First-principles data

| Formula | Space group | Case | Theory | Strain perpendicular to the (0001) plane [%] |
|---|---|---|---|---|
| Ta5N6 | P63/mcm | -2% biaxial strain in the (0001) plane | DFT (PBEsol) | 1.323 |
| hexagonal Ca$_{3}$FeN$_{3}$ | P6$_{3}$/m, no. 176 | (0001) biaxial strain, ε = -0.5% | DFT (PBEsol) | 0.261 |